First-principles data

Task: estimate the rev-vdW-DF2 result for the reaction SiH3Cl* → SiH3* + Cl* on Si-terminated Mo3Si(110) precovered with 5.9 I per nm² (1.35 nm² cell) (remark: this method missed its lab check on clean surfaces' barriers).
Answer: E_TS − E_IS, with the adsorbed reactant as initial state 1.30 eV and transition-state energy referenced to the vapor-phase reactant 1.08 eV

Q: What does optB88-vdW//rev-vdW-DF2 give for the reaction Ru(C6H6)(tmm)* → Ru(CH2C(CH)CH2)(C6H6)* + H* on Ru(0001) precovered with 7.5 NH per nm² (1.59 nm² cell, tmm: trimethylenemethane) (remark: the same calculation in rev-vdW-DF2 missed its lab check on clean surfaces' barriers; the layer has a lower arrangement that the search missed)?
A: The E_TS − E_IS, with the adsorbed reactant as initial state is 0.75 eV and the difference in gas-referenced transition-state energy between the covered and clean surfaces (covered − clean) is 0.93 eV.

Q: What does RPBE//rev-vdW-DF2 give for *C₂H₅ → *CH₃CH + *H over Ir(100)?
A: The E_TS − E_IS, with the adsorbed reactant as initial state is 0.21 eV.

Q: What does optB88-vdW//rev-vdW-DF2 give for bond cleavage in BH₃* to yield BH₂* and H* on Rh(111) with an acetylacetonate adlayer of 1.9 ligands nm⁻² (1.57 nm² cell, acac: acetylacetonate) (remark: the same calculation in rev-vdW-DF2 missed its lab check on clean surfaces' barriers)?
A: The E_TS − E_IS, with the adsorbed reactant as initial state is 0.10 eV and the reverse activation barrier from the separately adsorbed products is 0.16 eV.

Q: What does optB88-vdW//rev-vdW-DF2 give for the reaction Ni(iPr-dad)2* → Ni(iPr-dad)* + iPr-dad* on Al-terminated Ni2Al3(10-11) (iPr-dad: 1,4-diisopropyl-1,4-diazabutadiene) (remark: the same calculation in rev-vdW-DF2 missed its lab check; the path may rise further; only an estimate, as no saddle converged)?
A: The E_TS − E_IS, with the adsorbed reactant as initial state is 1.10 eV and the transition-state energy referenced to the vapor-phase reactant is -1.67 eV.

Task: estimate the optB88-vdW//rev-vdW-DF2 result for the reaction Al(N(CH3)2)3* → Al(N(CH3)2)2* + N(CH3)2* on Al/Sc-terminated Al3Sc(111) precovered with 2.0 (MeCp) per nm² (2.03 nm² cell) (remark: the same calculation in rev-vdW-DF2 missed its lab check on clean surfaces' barriers; the surface itself rearranges).
Answer: E_TS − E_IS, with the adsorbed reactant as initial state 0.54 eV, transition-state energy referenced to the vapor-phase reactant -1.19 eV and difference in gas-referenced transition-state energy between the covered and clean surfaces (covered − clean) 0.40 eV

Task: estimate the RPBE//rev-vdW-DF2 result for the reaction Hf(NH3)CpCl3* → Hf(HCl)(NH2)CpCl2* on Hf/N-terminated HfN(100) (remark: an adsorbate's ring lies on the surface, and has nearly left its metal; the barrier may be far too high, as the path may not begin at the reactant's lowest pose; a reactant or product has no intact minimum; further bonds break past the saddle).
Answer: E_TS − E_IS, with the adsorbed reactant as initial state 1.81 eV

Q: What does RPBE//rev-vdW-DF2 give for CHOH* dissociation into CH* and OH* on the Al/Ru-terminated RuAl(110) surface?
A: The E_TS − E_IS, with the adsorbed reactant as initial state is 0.03 eV.

Q: What does optB88-vdW//rev-vdW-DF2 give for the surface step MoO(acac)* → MoO* + acac* on the Mo(321) surface (acac: acetylacetonate) (remark: the same calculation in rev-vdW-DF2 missed its lab check)?
A: The E_TS − E_IS, with the adsorbed reactant as initial state is 0.54 eV.

Q: What does rev-vdW-DF2 give for the reaction Cu(Me-amd)* → Cu* + Me-amd* on Al/Cu-terminated η2-CuAl(001) (axes b < c < a) (Me-amd: N,N'-dimethylacetamidinate) (remark: this method missed its lab check)?
A: The E_TS − E_IS, with the adsorbed reactant as initial state is 0.45 eV and the transition-state energy referenced to the vapor-phase reactant is -4.06 eV.

Q: What does r2SCAN+rVV10//rev-vdW-DF2 give for the reaction Co(Me-amd)2* → Co(CH3NC(CH2)NCH3)(Me-amd)* + H* on Si-terminated CoSi2(111) precovered with 2.7 N(CH3)2 per nm² (1.49 nm² cell, Me-amd: N,N'-dimethylacetamidinate) (remark: the same calculation in rev-vdW-DF2 missed its lab check on clean surfaces' barriers; an adsorbed state may be short-lived; may be bound too weakly, as this method favours another spin)?
A: The E_TS − E_IS, with the adsorbed reactant as initial state is 0.68 eV.

Task: estimate the RPBE//rev-vdW-DF2 result for the reaction Mo(C₆H₆)₂* → Mo(C₆H₆)* + C₆H₆* on Si-terminated tetragonal MoSi₂(112) precovered with 4.8 H per nm² (1.65 nm² cell) (remark: the path may rise further; only an estimate, as no saddle converged).
Answer: E_TS − E_IS, with the adsorbed reactant as initial state 2.26 eV and transition-state energy referenced to the vapor-phase reactant 2.17 eV

Q: What does RPBE//rev-vdW-DF2 give for cleavage of TaI₅* into TaI₄* + I* on a TaSi₂(101̄2) slab terminated by Si and pre-covered by 6.5 CH₃ per nm² (1.53 nm² cell) (remark: the surface itself rearranges; an adsorbed state may be short-lived; the reactant is unbound in this method, so this means little)?
A: The E_TS − E_IS, with the adsorbed reactant as initial state is 0.31 eV.

Q: What does r2SCAN+rVV10//rev-vdW-DF2 give for the NiSi(010) surface step CH₃N(CH₃)CH₂C(CH₃)O(ad) → CH₃N(CH₃)CH₂C(CH₂)O(ad) + H(ad) (Ni/Si-terminated, cell edges b < a < c) (remark: the same calculation in rev-vdW-DF2 missed its lab check)?
A: The E_TS − E_IS, with the adsorbed reactant as initial state is 1.36 eV and the transition-state energy referenced to the vapor-phase reactant is -2.03 eV.

Task: estimate the rev-vdW-DF2 result for the reaction SiH2Cl2* → SiHCl2* + H* on Si-terminated IrSi(011) (axes b < a < c) precovered with 4.4 PF3 per nm² (1.57 nm² cell) (remark: this method missed its lab check on clean surfaces' barriers).
Answer: E_TS − E_IS, with the adsorbed reactant as initial state 0.60 eV, reverse activation barrier from the separately adsorbed products 0.84 eV, transition-state energy referenced to the vapor-phase reactant 0.29 eV and difference in gas-referenced transition-state energy between the covered and clean surfaces (covered − clean) 0.70 eV

Q: What does rev-vdW-DF2 give for Zn(Me-amd)(C₂H₅)(ads) → Zn(Me-amd)(ads) + C₂H₅(ads) on Ni(111) (Me-amd: N,N'-dimethylacetamidinate) (remark: this method missed its lab check; only an estimate, as no saddle converged)?
A: The E_TS − E_IS, with the adsorbed reactant as initial state is 0.57 eV and the transition-state energy referenced to the vapor-phase reactant is -1.96 eV.

Q: What does RPBE//rev-vdW-DF2 give for the reaction CH3C(CH2)NH2* → CH3C(CH)NH2* + H* on Al/Cu-terminated θ-CuAl2(101)?
A: The E_TS − E_IS, with the adsorbed reactant as initial state is 1.17 eV and the transition-state energy referenced to the vapor-phase reactant is 0.94 eV.

Task: estimate the r2SCAN+rVV10//rev-vdW-DF2 result for the reaction TaH(NH2)Cp2* → TaHCp2(NH)* + H* on N-terminated ε-TaN(10-11) (remark: the same calculation in rev-vdW-DF2 missed its lab check; an adsorbate's ring lies on the surface, and has nearly left its metal).
Answer: E_TS − E_IS, with the adsorbed reactant as initial state 0.62 eV

Task: estimate the r2SCAN+rVV10//rev-vdW-DF2 result for the elementary step SiH₃F* → SiH₃* + F* on the Si-terminated ZrSi₂(021) surface, axes c < a < b (remark: the same calculation in rev-vdW-DF2 missed its lab check; DFT didn't follow the whole path).
Answer: E_TS − E_IS, with the adsorbed reactant as initial state 0.48 eV and transition-state energy referenced to the vapor-phase reactant -0.02 eV

Task: estimate the RPBE//rev-vdW-DF2 result for the reaction acac* → CH3C(CH)O* + CH3CO* on Al-terminated NiAl(100) (acac: acetylacetonate) (remark: the barrier may be too low, as DFT didn't follow the whole path).
Answer: E_TS − E_IS, with the adsorbed reactant as initial state 0.11 eV

Task: estimate the r2SCAN+rVV10//rev-vdW-DF2 result for H transfer from AlH₂(acac)* to the Co(0001) surface, forming AlH(acac)* (acac: acetylacetonate) (remark: the same calculation in rev-vdW-DF2 missed its lab check).
Answer: E_TS − E_IS, with the adsorbed reactant as initial state 0.02 eV and transition-state energy referenced to the vapor-phase reactant -1.99 eV

Task: estimate the RPBE//rev-vdW-DF2 result for the reaction SiH2Br2* → SiHBr2* + H* on Si-terminated C49-TiSi2(021) (axes a < c < b) (remark: the path may rise further; only an estimate, as no saddle converged; the reactant is unbound in this method, so this means little).
Answer: E_TS − E_IS, with the adsorbed reactant as initial state 0.69 eV